Compound, Space group, Method, Result
KCdMn2O8, No. 148, r²SCAN, largest atomic moment 0.43 μB; magnetisation 0.07 T; size of the spin polarisation at Fermi level 100 %; lead of parallel spins over the best other order 8 meV per magnetic atom
Li2In3, I4/mmm, r²SCAN, energy of formation -0.3 eV per atom
Zr2RuCd, No. 123, r²SCAN, energy of formation -0.4 eV per atom
Y4CI5, No. 12, r²SCAN+rVV10, density 5.48 g/cm³; energy above competing phases -15 meV/atom; cohesive energy 4.56 eV/atom; states at Fermi level 0.44 per eV per atom